When the (0001) surface of SrRuTaO6 (P312, #149) (outermost layer a half-occupied layer of Sr, subsurface 3 O) is calculated with DFT (r2SCAN), the E_SS − E_V (filled surface states) is 0.23 eV and the direction-averaged surface stress (tensile positive) is -1.1 N/m.